Simulation summary

r²SCAN ΔSCF on r²SCAN+rVV10 geometries gives a surface Si atom (bonded to 3 Si, and to Pt of the adsorbate; 0.2 Å below the adsorbate-free surface's top heavy atom) beside intact adsorbed Pt(MeCp)Me3 on clean Si(100)-p(2×2) with buckled dimers (coverage = 0.85/nm2) (remark: its lab check passed, but had no case like this; partly dissociated, with a bond stretched by over 18%; at best metastable, as a reacted form is lower) a core-level Si 2p3/2 binding energy (from the vacuum level of the adsorbate-free surface, calibrated to one measured line) of 103.87 eV, a core-level Si 2p3/2 binding-energy shift (relative to the substrate's own line) of -0.38 eV, an initial-state part of the Si 2p3/2 shift (relative to the substrate's own line) of -0.39 eV and a final-state (screening) part of the Si 2p3/2 shift (relative to the substrate's own line) of 0.01 eV.
r²SCAN ΔSCF on r²SCAN+rVV10 geometries predicts that a surface Si atom (bonded to 3 O, and to N of the adsorbate; 0.9 Å below the adsorbate-free surface's top heavy atom) beside reacted Zr(NEtMe)4 (split into C9H24N3Zr (on O and Si) and C3H8N (on Si)) on SiO2 (amorphous, dried, strained and exposed Si, free OH: 1.4/nm²) (coverage = 0.69/nm2) (remark: its lab check passed, but had no case like this; one small patch, and a learned potential made the glass; the surface is metastable, as it has a lower form; other products may be lower) has a core-level Si 2p3/2 binding energy (from the vacuum level of the adsorbate-free surface, calibrated to one measured line) of 107.07 eV, a core-level Si 2p3/2 binding-energy shift (relative to the substrate's own line) of -1.74 eV, an initial-state part of the Si 2p3/2 shift (relative to the substrate's own line) of -1.43 eV and a final-state (screening) part of the Si 2p3/2 shift (relative to the substrate's own line) of -0.31 eV.